crystal	system	method	remark	result
clean (100) surface of TiN	surface N atom (bonded to 5 Ti, and to Ta of the adsorbate; level with the adsorbate-free surface's top heavy atom) beside the adsorbed product of the step TaCl5 → TaCl4* + Cl*, coverage 0.86 per nm²	RPBE ΔSCF on r²SCAN+rVV10 geometries	its lab check passed, but had no case like this; the product may have lower forms	N 1s binding energy (referenced to the Fermi level, calibrated to one measured line) 398.04 eV; ΔBE(N 1s) vs. the substrate peak 0.82 eV
α-cristobalite SiO2(101) with 4.9 Q³ silanols/nm²	N atom (in C4H11N2Sb; bonded to 2 C and Sb; accepting an H bond from O) of the adsorbed product of the step O-Sb(NMe2)2* + H → O-Sb(NMe2)(NMeCH2)* + H2 (earlier: Sb(NMe2)3 binds at O-H and loses NMe2 as HNMe2), coverage 0.61 per nm²	HSE06 ΔSCF on r²SCAN+rVV10 geometries	its lab check passed, but had no case like this; the product may have lower forms; less sure, as electrons probably drifted into a level that the hole pulls down	N 1s core ionization energy (relative to the vacuum level of the surface with no adsorbate, calibrated using one experimental peak) 404.14 eV
hydroxyl-covered wurtzite-type ZnO(0001) bearing 5.6 bridge-bonded OH groups per square nanometer	N atom (bonded to H and 2 C, and to Zn of the surface; donating an H bond to O) of intact adsorbed HNMe2, coverage 0.92 per nm²	HSE06 ΔSCF on r²SCAN+rVV10 geometries	the slab has an unscreened polarization field; the slab's own field lowers the top's lines by roughly 0.2 eV against the substrate's; a bond of the surface opens	N 1s core ionization energy (relative to the vacuum level of the surface with no adsorbate, calibrated using one experimental peak) 403.42 eV
bare Mo(110)	N atom (bonded to 2 C and Hf, and to Mo of the surface; one of 3 alike) of intact adsorbed Hf(NEt2)4, coverage 0.65 per nm²	r²SCAN ΔSCF on r²SCAN+rVV10 geometries	its lab check passed, but had no case like this	N 1s binding energy (referenced to the Fermi level, calibrated to one measured line) 398.64 eV
amorphous InGaZnO4 with a surface OH density of 6.9 nm⁻²	N atom (in C12H29N3Ta; bonded to 2 C and Ta, and to Ga of the surface) of the adsorbed product of the step O-H* + Ta(NtBu)(NEt2)3 → O-Ta(NtBu)(NEt2)2* + HNEt2, coverage 0.86 per nm²	HSE06 ΔSCF on r²SCAN+rVV10 geometries	its lab check passed, but had no case like this; one small patch, and a learned potential made the glass; the surface is metastable, as it has a lower form; the product may have lower forms	N 1s core ionization energy (relative to the vacuum level of the surface with no adsorbate, calibrated using one experimental peak) 403.43 eV
adsorbate-free cubic-phase TaN(100) with structural distortion	N atom (in C12H30N4W; bonded to 2 C and W) of reacted W(NtBu)2(NMe2)2 (split into C10H24N3W (on N and Ta) and C2H6N (on Ta)), coverage 0.65 per nm²	RPBE ΔSCF on r²SCAN+rVV10 geometries	its lab check passed, but had no case like this; the thin slab distorts; the surface is metastable, as it has a lower form; the slab is probably too thin, so it may be 0.4 eV off; other products may be lower; the hole is probably overscreened in this small cell	N 1s binding energy (referenced to the Fermi level, calibrated to one measured line) 398.82 eV; ΔBE(N 1s) vs. the substrate peak 0.37 eV
amorphous Si2N2O slab with 1.7 NH2/nm², 3.4 OH/nm² and 3.4 NH/nm² on its surface	surface N atom (bonded to 2 Si, and to O of the adsorbate; 2.8 Å below the adsorbate-free surface's top heavy atom) beside adsorbed atomic O, coverage 0.85 per nm²	PBEsol ΔSCF on r²SCAN+rVV10 geometries	its lab check passed, but had no case like this; one small patch, and a learned potential made the glass; the surface is metastable, as it has a lower form; a bond of the surface opens	N 1s core ionization energy (relative to the vacuum level of the surface with no adsorbate, calibrated using one experimental peak) 403.68 eV; ΔBE(N 1s) vs. the substrate peak 1.39 eV
clean (111) surface of copper	N atom (bonded to C and Mo) of intact adsorbed Mo(NtBu)2(NMe2)2, coverage 0.67 per nm²	PBEsol ΔSCF on r²SCAN+rVV10 geometries	its lab check passed, but had no case like this; a charge-transfer final state, so the main line may lie higher	N 1s binding energy (referenced to the Fermi level, calibrated to one measured line) 397.46 eV
a-Al2O3/a-InGa3Zn2O8 stack	added N atom (bonded to 5 Al at 1.84 to 2.23 Å; 5.4 Å into the amorphous Al2O3 from the interface) at an O vacancy with added N (charge -1; 5.4 Å into the amorphous Al2O3 from the interface) in a stack	HSE06 ΔSCF	atoms' shifts narrowly missed their lab check; one small model of the interface; includes a wider rearrangement of the stack	core-level N 1s binding energy (on a scale that puts the mean O 1s line of the amorphous Al2O3 at 531 eV, calibrated to one measured line of each element) 396.30 eV
HfO2(-111) (monoclinic, hydroxylated, 2.3 terminal OH nm⁻² + 2.3 bridging OH nm⁻²)	N atom (in C10H24N3W; bonded to C and W) of the adsorbed product of the step O-H* + W(NtBu)2(NMe2)2 → O-W(NtBu)2(NMe2)* + HNMe2, coverage 0.76 per nm²	HSE06 ΔSCF on r²SCAN+rVV10 geometries	its lab check passed, but had no case like this; the product may have lower forms	N 1s core ionization energy (relative to the vacuum level of the surface with no adsorbate, calibrated using one experimental peak) 402.50 eV
fully H-covered Si(110) (one terminal H per top Si)	N atom (in F2HN, which has no bond to the surface; bonded to H and 2 F; donating an H bond to F) of reacted NF3 (split into F2HN (with H from the slab, with no bond to the surface) and F (on Si)), coverage 0.80 per nm²	PBEsol ΔSCF on r²SCAN+rVV10 geometries	other products may be lower; less sure, as electrons probably drifted into a level that the hole pulls down; a charge-transfer final state, so the main line may lie higher	N 1s core ionization energy (relative to the vacuum level of the surface with no adsorbate, calibrated using one experimental peak) 408.01 eV
clean (0001) surface of ruthenium	N atom (bonded to 2 C and W) of intact adsorbed W(NtBu)2(NMe2)2, coverage 0.63 per nm²	PBEsol ΔSCF on r²SCAN+rVV10 geometries	its lab check passed, but had no case like this; partly dissociated, with a bond stretched by over 18%; at best metastable, as a reacted form is lower	N 1s binding energy (referenced to the Fermi level, calibrated to one measured line) 398.24 eV
hydroxylated monoclinic ZrO2(-111), with 4.5 bridging OH per nm²	N atom (in C6H17HfN2O; bonded to 2 C and Hf, and to Zr of the surface) of the adsorbed product of the step O-Hf(NEtMe)3* + H2O → O-Hf(NEtMe)2(OH)* + HNEtMe (earlier: Hf(NEtMe)4 binds at O-H and loses NEtMe as HNEtMe), coverage 0.75 per nm²	r²SCAN ΔSCF on r²SCAN+rVV10 geometries	its lab check passed, but had no case like this; the product may have lower forms	N 1s core ionization energy (relative to the vacuum level of the surface with no adsorbate, calibrated using one experimental peak) 402.50 eV
metal-insulator-metal stack (amorphous Al2O3, TiN(001) electrodes)	added N atom (bonded to 3 Al at 1.81 to 1.90 Å and 1 Ti at 2.06 Å; 2.1 Å into the amorphous Al2O3 from the electrode's outer plane) at N on O's site (2.1 Å into the amorphous Al2O3 from the electrode's outer plane) in a stack	PBEsol ΔSCF on r²SCAN geometries	atoms' shifts narrowly missed their lab check; one small model of the interface; the stack has a lower, rebuilt form	N 1s BE (vs. EF, calibrated to one measured line) 396.53 eV; EB(N 1s) − mean EB(N 1s, defect-free electrode interior) -0.83 eV; nitrogen 1s chemical shift excluding final-state screening, referred to the average photoemission line inside the electrode when the defect is not present -1.80 eV; final-state (FS) part of the nitrogen 1s photoemission shift from the average line inside the electrode before the defect is introduced 0.97 eV
bare Au(111)	N atom (in C2H6N; bonded to 2 C, and to 2 Au of the surface) of the adsorbed product of the step SiMe3(NMe2) → SiMe3* + NMe2*, coverage 0.86 per nm²	PBEsol ΔSCF on r²SCAN+rVV10 geometries	its lab check passed, but had no case like this; the real surface's full reconstruction is left out; the product may have lower forms	N 1s binding energy (referenced to the Fermi level, calibrated to one measured line) 397.64 eV
beta-Si3N4 (0001) (clean surface)	N atom (in C8H19N2Si; bonded to C and Si, and to Si of the surface; N-C 1.53 Å, N-Si 1.84 Å, N-surface Si 1.77 Å) of reacted SiH2(NHtBu)2 (split into C8H19N2Si (on N and Si), H (on Si) and 2 × H (on N)), coverage 0.67 per nm²	HSE06 ΔSCF on r²SCAN+rVV10 geometries	its lab check passed, but had no case like this; the surface is metastable, as it has a lower form; other products may be lower	N 1s core ionization energy (relative to the vacuum level of the surface with no adsorbate, calibrated using one experimental peak) 403.36 eV; ΔBE(N 1s) vs. the substrate peak 0.70 eV
bare AlN(10-10)	N atom (in C10H24N3W; bonded to C and W) of reacted W(NtBu)2(NMe2)2 (split into C10H24N3W (on Al and N) and C2H6N (on Al)), coverage 0.59 per nm²	HSE06 ΔSCF on r²SCAN+rVV10 geometries	its lab check passed, but had no case like this; other products may be lower	N 1s core ionization energy (relative to the vacuum level of the surface with no adsorbate, calibrated using one experimental peak) 403.11 eV; ΔBE(N 1s) vs. the substrate peak 1.98 eV
hydroxylated α-Al2O3(0001), with 15.3 bridging OH per nm²	N atom (in C7H11NZr; bonded to 2 C and Zr; accepting an H bond from O) of the adsorbed product of the step O-H* + O-Zr(C5H5)(NMe2)2* → (O)2Zr(C5H5)(NMe2)* + HNMe2 (earlier: ZrCp(NMe2)3 binds at O-H and loses NMe2 as HNMe2), coverage 0.73 per nm²	PBEsol ΔSCF on r²SCAN+rVV10 geometries	its lab check passed, but had no case like this; the product may have lower forms	N 1s core ionization energy (relative to the vacuum level of the surface with no adsorbate, calibrated using one experimental peak) 401.70 eV
N-incorporated SiO2 on Si(001)	added N atom (bonded to 1 H at 1.02 Å and 2 Si at 1.71 to 1.73 Å; 0.8 Å into the Si from the interface) at a regular Si-Si bond with added NH (charge 0; 0.8 Å into the Si from the interface) in a stack	PBEsol ΔSCF on HSE06 geometries	atoms' shifts narrowly missed their lab check; one small model of the interface	Si-VBM-referenced N 1s binding energy Eb with single-line calibration to experiment 397.52 eV
clean (10-10) surface of GaN	surface N atom (bonded to 3 Ga, and to Mo of the adsorbate; 0.1 Å above the adsorbate-free surface's top heavy atom) beside intact adsorbed MoF6, coverage 1.01 per nm²	HSE06 ΔSCF on r²SCAN+rVV10 geometries	its lab check passed, but had no case like this; less sure, as electrons probably drifted into a level that the hole pulls down	N 1s core ionization energy (relative to the vacuum level of the surface with no adsorbate, calibrated using one experimental peak) 402.94 eV; ΔBE(N 1s) vs. the substrate peak 1.15 eV
W(110), with half a layer of O in threefold hollows (2×1)	N atom (in C2H6N; bonded to 2 C, and to 2 W of the surface) of the adsorbed product of the step Hf(NMe2)4 → Hf(NMe2)3* + NMe2*, coverage 0.88 per nm²	RPBE ΔSCF on r²SCAN+rVV10 geometries	its lab check passed, but had no case like this; the product may have lower forms	N 1s binding energy (referenced to the Fermi level, calibrated to one measured line) 398.56 eV
chlorine-passivated Si0.5Ge0.5(100)-2×1 surface (one Cl on each dimer atom)	N atom (in FN; bonded to F, and to Si and Ge of the surface) of reacted NF3 (split into FN (on Ge and Si), F (on Si) and F (on Ge)), coverage 0.82 per nm²	PBEsol ΔSCF on r²SCAN+rVV10 geometries	one random arrangement of the alloy; other products may be lower; less sure, as electrons probably drifted into a level that the hole pulls down	N 1s core ionization energy (relative to the vacuum level of the surface with no adsorbate, calibrated using one experimental peak) 404.74 eV
hydroxylated hexagonal La2O3(0001) surface at a coverage of 10.0 OH nm⁻²	N atom (in C6H16N2Zr; bonded to 2 C and Zr; accepting an H bond from O; one of 2 alike) of the adsorbed product of the step O-H* + O-Zr(NEtMe)3* → (O)2Zr(NEtMe)2* + HNEtMe (earlier: Zr(NEtMe)4 binds at O-H and loses NEtMe as HNEtMe), coverage 0.83 per nm²	PBEsol ΔSCF on r²SCAN+rVV10 geometries	its lab check passed, but had no case like this; one of several forms of this termination; the surface is metastable, as it has a lower form; the product may have lower forms; a little less sure, as it converged slowly	N 1s core ionization energy (relative to the vacuum level of the surface with no adsorbate, calibrated using one experimental peak) 400.93 eV
bare NiSi (010) substrate (Pnma axes, b < a, c)	N atom (bonded to 2 C and Hf, and to Si of the surface; one of 2 alike) of intact adsorbed Hf(NEtMe)4, coverage 0.44 per nm²	PBEsol ΔSCF on r²SCAN+rVV10 geometries	its lab check passed, but had no case like this; the thin slab distorts; the surface is metastable, as it has a lower form	N 1s binding energy (referenced to the Fermi level, calibrated to one measured line) 399.54 eV
TaN(001)–amorphous HfO2–TaN(001) junction with O added at an areal density of 4.8 nm⁻²	N atom (bonded to 5 Ta at 2.08 to 2.22 Å; 2.1 Å from the defect's centre; 1.5 Å into the electrode from the electrode's outer plane) at interstitial H (3.2 Å into the electrode from the electrode's outer plane) in a stack	r²SCAN ΔSCF	atoms' shifts narrowly missed their lab check; one small model of the interface; the stack has a lower, rebuilt form	N 1s BE (vs. EF, calibrated to one measured line) 397.14 eV; EB(N 1s) − mean EB(N 1s, defect-free electrode interior) -0.88 eV
clean (110) surface of InP	N atom (bonded to 2 C and Si, and to In of the surface) of intact adsorbed SiMe2(NMe2)2, coverage 0.68 per nm²	r²SCAN ΔSCF on r²SCAN+rVV10 geometries	its lab check passed, but had no case like this	N 1s core ionization energy (relative to the vacuum level of the surface with no adsorbate, calibrated using one experimental peak) 404.06 eV
pristine p(2×2)-reconstructed Ge(100) with buckled dimers	N atom (bonded to 2 C and Hf; one of 2 alike) of intact adsorbed Hf(NMe2)4, coverage 0.78 per nm²	HSE06 ΔSCF on r²SCAN+rVV10 geometries	its lab check passed, but had no case like this	N 1s core ionization energy (relative to the vacuum level of the surface with no adsorbate, calibrated using one experimental peak) 403.02 eV
amorphous HfO2 on amorphous In3GaZn2O8	added N atom (bonded to 1 H at 1.02 Å, 1 Zn at 1.96 Å and 2 Hf at 2.12 to 2.19 Å; at the interface) at an O vacancy with added NH (charge 0; 0.1 Å into the amorphous In3GaZn2O8 from the interface) in a stack	r²SCAN ΔSCF on HSE06 geometries	atoms' shifts narrowly missed their lab check; one small model of the interface; a lower structure may be missing	core-level N 1s binding energy (on a scale that puts the mean O 1s line of the amorphous HfO2 at 531 eV, calibrated to one measured line of each element) 397.35 eV
clean (111) surface of rhodium	N atom (bonded to 2 C and Hf) of intact adsorbed HfCp(NMe2)3, coverage 1.01 per nm²	RPBE ΔSCF on r²SCAN+rVV10 geometries	its lab check passed, but had no case like this; partly dissociated, with a bond stretched by over 18%; the hole is probably overscreened in this small cell; a charge-transfer final state, so the main line may lie higher	N 1s binding energy (referenced to the Fermi level, calibrated to one measured line) 398.10 eV
monoclinic HfO2(010) film with Mo(110) top and bottom electrodes and 5.6 × 10¹⁴ cm⁻² of extra oxygen	added N atom (bonded to 3 Hf at 2.03 to 2.09 Å; 4.5 Å into the monoclinic HfO2(010) from the electrode's outer plane) at N on O's site (4.5 Å into the monoclinic HfO2(010) from the electrode's outer plane) in a stack	r²SCAN ΔSCF	atoms' shifts narrowly missed their lab check; one small model of the interface; the oxide's binding energies are probably too high	N 1s BE (vs. EF, calibrated to one measured line) 395.66 eV
bixbyite-phase Y2O3(111) after hydroxylation, with 3.1 OH/nm² in bridging positions	N atom (in C6H18N3Ti; bonded to 2 C and Ti, and to Y of the surface; one of 2 alike) of the adsorbed product of the step O-H* + Ti(NMe2)4 → O-Ti(NMe2)3* + HNMe2, coverage 0.52 per nm²	r²SCAN ΔSCF on r²SCAN+rVV10 geometries	its lab check passed, but had no case like this; the product may have lower forms	N 1s core ionization energy (relative to the vacuum level of the surface with no adsorbate, calibrated using one experimental peak) 402.26 eV